r2SCAN+rVV10//rev-vdW-DF2 gives Al(N(CH3)2)3Cl/RuAl(100) (Al-terminated) (remark: the same calculation in rev-vdW-DF2 missed its lab check) a ΔEf (vs. Al(s), CH4(g), NH3(g), HCl(g), H2(g)) of 0.44 eV.
DFT (r2SCAN) predicts that an O vacancy occupied by a single H atom in amorphous In-Ga-Zn-O (In:Ga:Zn = 2:3:1) (averaged across sites, EF at the CBM, relative to half the O2 and half the H2 energies) (remark: a learned potential made the glass; not checked against measurements) has a defect formation energy E^f[X^q] for q = +1 of 3.24 eV.